First-principles data

formula & symmetry & system & functional & remark & substitution energy E$_{sub}$ [eV] \\
\hline
HgZnSTe & Pmm2 & Ga substituting for Zn, 1 in 8 & DFT-LDA & doubtful: it includes the strain energy of another functional's geometry & 0.82 \\
SrPdCdGa2 & Cmme & Mg substituting for Cd, 1 in 6 & PET-OMAD-S (machine-learned potential) & - & 0.01 \\
orthorhombic NiTiSi$_{2}$ & Pmmm & $\mathrm{Nb_{Ti}}$ defect, 1 in 8 & DFT (r2SCAN) & doubtful: it includes the strain energy of another functional's geometry & 0.60 \\
tetragonal Tc$_{2}$ThSi$_{2}$ & I4/mmm & $\mathrm{Y_{Th}}$ defect, under +1.6% of biaxial strain in the (001) plane (on the ordered crystal's own axes), 1 in 5 & PET-OMat-S (machine-learned potential) & - & 0.28 \\
cubic AlRu$_{2}$Mo & Fm$\bar{3}$m & $\mathrm{Si_{Al}}$ defect, 1 in 8 & DFT (r2SCAN) & - & 0.71 \\
tetragonal ordered Sc$_{0.5}$In$_{0.5}$N & P4/mmm & $\mathrm{Co_{In}}$ defect, 1 in 8 & DFT (PBEsol) & - & 0.87 \\
tetragonal Zr$_{2}$HfSiO$_{8}$ & I$\bar{4}$ & $\mathrm{Al_{Si}}$ defect, 1 in 4 & MACE-MPA-0 (machine-learned potential) & - & 1.26 \\
rhombohedral AlIn$_{2}$ScO$_{6}$ & R3 & $\mathrm{Pb_{Sc}}$ defect, 1 in 4 & DFT-LDA & doubtful: it includes the strain energy of another functional's geometry & 7.84 \\
alpha-WO$_{3}$ & P4/nmm & $\mathrm{F_{O}}$ defect (next to 1 W), under -0.8% of biaxial strain in the (001) plane, 1 in 24 & revPBE & doubtful: it relaxed to a cell whose proportions differ from the given one's by over 8% & -0.94 \\
monoclinic ordered Mg$_{0.75}$Zn$_{0.25}$O & P2$_{1}$/m & $\mathrm{F_{O}}$ defect (next to 3 Mg and 3 Zn), 1 in 16 & DFT (PBE) & - & 1.19 \\
hexagonal ordered Si$_{0.5}$Ge$_{0.5}$ & P$\bar{6}$m2 & $\mathrm{N_{Ge}}$ defect, under +0.8% of biaxial strain in the (0001) plane, 1 in 18 & DFT (PBEsol) & - & 1.60 \\
trigonal ordered GaSe$_{0.75}$S$_{0.25}$ & P3m1 & $\mathrm{Fe_{Ga}}$ defect (site 4 of 4), under +2% of biaxial strain in the (0001) plane, 1 in 16 & SevenNet-0+D3(BJ) (machine-learned potential) & - & 1.66 \\
ScNi2 & Fd-3m & Cu substituting for Ni, 1 in 16 & DFT (r2SCAN) & - & 0.39 \\
hexagonal ordered W$_{0.25}$Mo$_{0.75}$C & P$\bar{6}$m2 & $\mathrm{P_{C}}$ defect (next to 6 Mo), 1 in 12 & DFT (PBE) & doubtful: it includes the strain energy of another functional's geometry & 0.46 \\
BaThBr6 & Pmma & Sc substituting for Th, 1 in 4 & MACE-MPA-0 (machine-learned potential) & doubtful: it includes the strain energy of another functional's geometry & 2.72 \\
wurtzite ZnS & - & $\mathrm{Br_{S}}$ defect, 1 in 18 & DFT (PBEsol) & - & 2.09 \\
trigonal SnSi$_{5}$ & P3m1 & $\mathrm{As_{Sn}}$ defect, 1 in 4 & DFT (r2SCAN) & - & -0.09 \\
L12 NiPt3 & Pm-3m & Mn substituting for Ni, 1 in 8 & DFT (r2SCAN) & doubtful & -1.78 \\
Al4PAs3 & R3m & Si substituting for Al (site 1 of 4), under +3% of biaxial strain in the (0001) plane ({111} on the underlying cubic axes), 1 in 16 & PET-OMat-S (machine-learned potential) & - & 1.56 \\
orthorhombic Ru$_{3}$TiO$_{8}$ & Cmmm & $\mathrm{Cl_{O}}$ defect (site 3 of 3), 1 in 16 & DFT (PBEsol) & - & 2.35 \\
BaNaP6 & Cm & Hf substituting for Na, 1 in 4 & DFT-LDA & doubtful: it includes the strain energy of another functional's geometry & -0.13 \\
hexagonal PdTiGe & P$\bar{6}$2m & $\mathrm{Sb_{Ge}}$ defect (next to 6 Pd and 3 Ti), 1 in 9 & DFT (r2SCAN) & - & 0.45 \\
triclinic SnPbSe$_{2}$ & P1 & $\mathrm{Bi_{Pb}}$ defect (site 1 of 3), 1 in 6 & LAK & doubtful: it includes the strain energy of another functional's geometry & 1.38 \\
orthorhombic PdHfSi & Pnma & $\mathrm{Ge_{Si}}$ defect, 1 in 8 & DFT (PBEsol) & - & 0.39 \\